Computed values

crystal  symmetry  case  method  result
Al5As3Se3  Pmm2  -  DFT-r2SCAN  static dielectric constant 9
farringtonite-type Co3(PO4)2  -  T/K = 300  r²SCAN+U  median free path (heat carriers) 19 nm; median speed (heat carriers) 2.8 km/s; median lifetime (heat carriers) 6.1 ps
β-Ta2N  -  T/K = 600  DFT-r2SCAN  median free path (heat carriers) 38 nm; median speed (heat carriers) 1.7 km/s; median lifetime (heat carriers) 24 ps
Mo3B2  P4/mbm  -  DFT-r2SCAN  rms displacement at 298 K (Mo, c) 0.050 Å; rms displacement at 298 K (Mo, perpendicular to c) 0.051 Å; rms displacement at 298 K (B, c) 0.064 Å; rms displacement at 298 K (B, perpendicular to c) 0.065 Å